With r2SCAN meta-GGA, we obtain for the (2-1-12) facet of trigonal actinium oxide (Ac3O4) [P-31m, #162] a surface energy per unit area of 0.62 J/m2.
Calculations on orthorhombic GdSc23Te12S24(101) surface [Pmm2, #25] with r²SCAN+rVV10 yield a surface energy per unit area of 0.61 J/m2.
Calculations on the (112) facet of tetragonal tantalum cobalt aluminum germanide (Ta2Co2AlGe) [P-4m2, #115] with r2SCAN meta-GGA yield a surface energy per unit area of 2.45 J/m2.
With r2SCAN meta-GGA, we obtain for the (-131) surface of Mg16Sb8N23F [P1] (remark: may be polar) a surface energy per unit area of 1.57 J/m2.
Calculations on rhombohedral Bi2Te3(0001) surface with r²SCAN+D4 yield a surface energy per unit area of 0.12 J/m2.
Calculations on orthorhombic Y-Hf-W-Re compound YHf2WRe5(112) surface [Cmcm, #63] with r2SCAN meta-GGA yield a surface energy per unit area of 2.92 J/m2.
With r2SCAN meta-GGA, we obtain for orthorhombic Ti-Fe-Os-Al compound TiFeOs2Al2(110) surface [Cmmm, #65] a surface energy per unit area of 2.59 J/m2.
Calculations on hexagonal NaCaPt6Au2B2(10-11) surface [P6/mmm, #191] with r2SCAN meta-GGA yield a surface energy per unit area of 1.39 J/m2.
Calculations on triclinic Cr2GeSb4O13(001) surface [P-1, #2] (alt. termination) with r²SCAN+U yield a surface energy per unit area of 0.48 J/m2.
With r2SCAN meta-GGA, we obtain for orthorhombic Ba3Zn2(BO3)3F(001) surface [Pnma, #62] a surface energy per unit area of 0.68 J/m2.
With r2SCAN meta-GGA, we obtain for orthorhombic Ti3Pt2CuInSn2(011) surface [Imm2, #44] (remark: may be polar) a surface energy per unit area of 1.91 J/m2.
With r2SCAN meta-GGA, we obtain for tetragonal Be2SiC2(102) surface [P4_2/nmc, #137] a surface energy per unit area of 1.63 J/m2.